Simulation summary

| formula | symmetry | case | method | remark | result |
|---|---|---|---|---|---|
| K2AgCoH6 | P-3m1 | neutral Ag-on-K antisite, 30-atom cell, from the pure elements | PBEsol | - | formation enthalpy 1.96 eV |
| Sn₄Al₄Au₈SrBa₃ | #107 | - | SOGGA11 | doubtful | DOS within ~0.4 eV of E_F 0.453 states/eV per atom |
| Sn₂CuAu | #2 | Sb_Sn (site 3 of 3), sublattice concentration 1/12 | r²SCAN | - | cell parameter a 4.283 Å; lattice parameter b 5.263 Å; c lattice constant 11.26 Å; ⟨d_NN⟩ (dopant site, 6-fold coordination) 2.806 Å; ΔV_atom/V_atom 0.493 % |
| RhYGe | #62 | - | r²SCAN | - | cell parameter a 6.925 Å; lattice parameter b 4.293 Å; c lattice constant 7.554 Å |
| TiSnS3Se | Cm | - | r2SCAN+D3(BJ) | - | DOS within ~0.2 eV of E_F 0.157 states/eV per atom |
| Cu2P | Fm-3m | - | MACE-MPA-0 (machine-learned potential) | - | Hill-averaged shear modulus G_H 45.16 GPa; VRH-averaged elastic modulus E 119.3 GPa; elastic stiffness coefficient c11 158.9 GPa; elastic stiffness coefficient c12 87.21 GPa; elastic stiffness coefficient c44 52.72 GPa; ν (Hill average) 0.321 |
| β-B₃Si | - | Fe_Si (site 1 of 2), sublattice concentration 1/8 | HSE06 | - | net μ_spin per cell 2 Bohr magnetons; largest single-site spin moment (m_max) 2.838 Bohr magnetons |
| Co₂CaSi₂ | - | (100) film, with a thickness of about 10 Å | MS0 | - | work function φ 3.99 eV |
| WNb₅C₂N₄ | #44 | - | PBEsol | - | DOS within ~0.4 eV of E_F 0.314 states/eV per atom |
| Pd₁₂W(001) surface | #204 | slab thickness = 11.0 Å | HSE06 | - | DOS within ~0.2 eV of E_F 0.466 states/eV per atom |
| ZnFeTi₄(110) surface | #123 | slab thickness = 10.4 Å | LDA | - | DOS within ~0.2 eV of E_F 1.072 states/eV per atom |
| CsHSe | #11 | - | N12-SX | - | theoretical VBM–CBM gap 3.64 eV |
| Y2Pt8P | Cm | neutral Pt vacancy (site 5 of 5), 33-atom cell | r²SCAN | - | DOS within ~0.4 eV of E_F 0.445 states/eV per atom |
| MgNaRb₂F₆ | #139 | Ba_Rb, sublattice concentration 1/6 | PBEsol | - | substitution energy E_sub -6.46 eV |
| CrB-type MnB | - | C_B, 8.33% C substitution | OFR2 | - | DOS within ~0.4 eV of E_F 0.487 states/eV per atom; spin polarisation near the Fermi level 7.54 %; net μ_spin per cell 21.17 Bohr magnetons; largest single-site spin moment (m_max) 1.914 Bohr magnetons |
| Ga₂MnS₃Te | #1 | Va_S[0] (site 2 of 3), 35-atom supercell | PBEsol | - | theoretical largest gap near E_F 0.674 eV; theoretical highest occupied to lowest unoccupied eigenvalue gap 0.674 eV |
| PtCoSr₃O₆ | #167 | - | PBEsol+DMFT | - | max. long-lived d moment (PM state) 2.895 Bohr magnetons; largest equal-time local magnetic moment of any d shell 2.916 Bohr magnetons |
| MgCd4S5 | R3m | - | r²SCAN | - | formation energy -0.96 eV atom⁻¹ |
| Pb7S4Se3 | P1 | - | r²SCAN | - | cell parameter a 4.281 Å; lattice parameter b 4.281 Å; c lattice constant 21.48 Å |
| YNi2SiP | I4mm | (100) surface, 7.7 Å film | vdW-DF-cx | - | DOS within ~0.2 eV of E_F 0.642 states/eV per atom |
| Pd₂Ti₄SiGe₃ | #38 | - | r²SCAN | - | DOS within ~0.4 eV of E_F 0.606 states/eV per atom; Hill-averaged shear modulus G_H 85.01 GPa; VRH-averaged elastic modulus E 215.4 GPa; alloy formation enthalpy from the P4/mbm parent compounds Ti₂PdSi₂ and Ti₂PdGe₂ 1.632 meV per atom; ν (Hill average) 0.267; polycrystalline longitudinal sound velocity 6.185 km/s |
| Al₂Cu₂PtRhTi₂ | #115 | Va_Pt[0], 32-atom supercell | HSE03 | - | DOS within ~0.4 eV of E_F 0.500 states/eV per atom |
| fcc Au | - | Hf_Au, sublattice concentration 1/27 | r²SCAN | doubtful | substitution energy E_sub -1.48 eV |
| tetragonal double perovskite AuAgCs₂Cl₆ | - | I_Cl (next to 1 Ag), sublattice concentration 1/24 | SevenNet-0 (machine-learned potential) | - | substitution energy E_sub 0.58 eV |